DFT results

Calculations on a 4-atom Mn cluster on bare Si(100), with buckled dimers (p(2×2)) (lowest form found, unreacted with the surface) with r2SCAN+rVV10 (remark: this method missed its lab check; includes a change of depth between the clusters; its magnetic state differs between methods; the flat form isn't level) yield a dissociation energy into adsorbed 2-atom and 2-atom clusters of 0.23 eV.